Simulation summary

compound, symmetry, system, theory, remark, result
orthorhombic Tm3B5O12, Pmna, "vacant B site, 8i site at (0.2, 0.47, 0.15)", r²SCAN with HSE06 band edges, -, photoluminescence linewidth at 300 K for recombination of a conduction-band electron with the defect in charge state -2 0.69 eV
orthorhombic SiSe2, Ibam, "F on Se's site, in the growth that favours it most", r²SCAN+rVV10 with HSE06 band edges, -, formation energy E_f of the defect with charge +1 for a Fermi level at the top of the valence band 0.58 eV; formation energy E_f of the defect with charge 0 for a Fermi level at the top of the valence band 1.73 eV; formation energy E_f of the defect with charge -1 for a Fermi level at the top of the valence band 3.54 eV
(100)-oriented cubic Tc7U4Ge6 surface, Im-3m, "Ge-terminated, with U4Tc2 beneath", DFT-r2SCAN, -, E_vac − EF 3.8 eV
(10-10)-oriented hexagonal Nb2Ba4O9 surface, P63/m, "terminated by 2 Ba (out of Ba2Nb2), with 2 O, O, O, 2 Nb (out of Ba2Nb2) and 2 O beneath, from the bulk band edges", DFT-HSE06, -, VBM depth below vacuum 4.8 eV
α-GaN, -, As–Cd defect pair (As_N–Cd_Ga), DFT-HSE06, As_N–Cd_Ga(+3) can rearrange into a lower defect; As_N–Cd_Ga can rearrange into a lower defect, total spin moment for q = +3 0 μB
FePt4, I4/m, "(110) surface, ending in half a plane of Fe over Pt", DFT-r2SCAN, -, azimuthally averaged tensile surface stress 2.6 N/m
orthorhombic Hg2MgSe3, Imm2, La substituting for Hg, DD-RSH-CAM, -, E(0/+) - E_VBM 1.33 eV; E_CBM - E(0/+) 0.00 eV
high-pressure clinoenstatite (MgSiO3), -, "vacant O site, 8f (0.12, 0.27, 0.13), growth conditions giving the lowest defect formation energy", r²SCAN with HSE06 band edges, further charges may be stable, formation energy E_f of the defect with charge +2 for a Fermi level at the top of the valence band -4.27 eV; formation energy E_f of the defect with charge +1 for a Fermi level at the top of the valence band -1.31 eV; formation energy E_f of the defect with charge 0 for a Fermi level at the top of the valence band 1.55 eV